Simulation summary

PBEsol run on NbRuPtCu (space group P4mm), fixed NbRuPtAl cell finished: ⟨dNN⟩ = 2.643 angstrom, mean Cu-site bond distance (CN = 12) = 2.728 angstrom
PBEsol run on Ru₃Mo (space group P4/mmm), fixed W₃Mo cell finished: ⟨dNN⟩ = 2.726 angstrom, mean Ru-site bond distance (CN = 8) = 2.726 angstrom
PBEsol run on Cs2PbCl6 (space group Fm-3m), +2.4% biaxial strain in the (001) plane, other dimensions held finished: ⟨dNN⟩ = 2.806 angstrom, smallest first-neighbour distance of cesium = 3.730 angstrom, longest Cs–X distance (X = first-shell neighbor) = 3.773 angstrom
PBEsol run on zincblende AlAs (space group F-43m), uniaxial [110] strain of -3.6%, laterally clamped finished: ⟨dNN⟩ = 2.423 angstrom, smallest first-neighbour distance of arsenic = 2.423 angstrom, longest As–X distance (X = first-shell neighbor) = 2.442 angstrom
PBEsol run on fcc Ca (space group Fm-3m), shear strain of +3% between the [001] and [110] directions finished: ⟨dNN⟩ = 3.816 angstrom, smallest first-neighbour distance of calcium = 3.816 angstrom, longest Ca–X distance (X = first-shell neighbor) = 3.898 angstrom
PBEsol run on AlBPSb (space group P3m1), fixed GaBPSb cell finished: ⟨dNN⟩ = 2.142 angstrom, mean Al-site bond distance (CN = 3) = 2.325 angstrom
PBEsol run on WMoN₂ (space group P-6m2), fixed TiMoN₂ cell finished: ⟨dNN⟩ = 2.134 angstrom, mean W-site bond distance (CN = 6) = 2.124 angstrom
PBEsol run on InBP₂ (space group P3m1), fixed GaBP₂ cell finished: ⟨dNN⟩ = 2.043 angstrom, mean In-site bond distance (CN = 4) = 2.350 angstrom
PBEsol run on zincblende BP (space group F-43m), uniaxial [110] strain of -1.5%, laterally clamped finished: ⟨dNN⟩ = 1.942 angstrom, smallest first-neighbour distance of phosphorus = 1.942 angstrom, longest P–X distance (X = first-shell neighbor) = 1.954 angstrom
PBEsol run on TiTaCN (space group P4/mmm), fixed HfTaCN cell finished: ⟨dNN⟩ = 2.229 angstrom, mean Ti-site bond distance (CN = 6) = 2.235 angstrom
PBEsol run on GaAlN₂ (space group R-3m), (11-20) biaxial strain, ε∥ = +2%, ε⊥ = 0 finished: ⟨dNN⟩ = 2.076 angstrom, smallest first-neighbour distance of nitrogen = 2.061 angstrom, longest N–X distance (X = first-shell neighbor) = 2.138 angstrom
PBEsol run on L12 NbIr₃, fixed HfIr₃ cell finished: ⟨dNN⟩ = 2.774 angstrom, mean Nb-site bond distance (CN = 12) = 2.774 angstrom